Computed values

Crystal	Space group	System	Functional	Result
In3Ga3PAs5	Pmm2, orthorhombic	-	PET-OMat-S (machine-learned potential)	Voigt–Reuss–Hill shear modulus 30.28 GPa; Young's modulus E in the Hill approximation 76.42 GPa; Voigt-Reuss-Hill Poisson ratio ν_VRH 0.262; H_V (empirical estimate) 4.572 GPa; longitudinal sound velocity v_l (polycrystalline) 4.299 km s⁻¹; aggregate shear-wave velocity V_S 2.441 km s⁻¹
AgNiAsBr	R3m, rhombohedral	under an applied pressure of 1.5 GPa	GGA-PBE	lattice parameter a 3.535 Å; unit-cell edge length c 21.93 Å; ρ 6.746 g/cc; average nearest-neighbor distance 2.510 Å; smallest first-neighbour distance of nickel 2.394 Å; distance from nickel to the furthest atom in its first coordination sphere 2.573 Å
CoNiTi2O6	R3	-	MACE-MPA-0 (machine-learned potential)	volume per atom 10.6 Å³/atom
Zn2SSe	P-4m2, tetragonal	-	revPBE+D3(BJ)	stiffness matrix element C33 95.53 GPa; stiffness matrix element C44 40.78 GPa; Voigt-Reuss-Hill Poisson ratio ν_VRH 0.324; longitudinal sound velocity v_l (polycrystalline) 4.796 km s⁻¹; aggregate shear-wave velocity V_S 2.447 km s⁻¹; Debye temperature derived from elastic moduli 297.1 K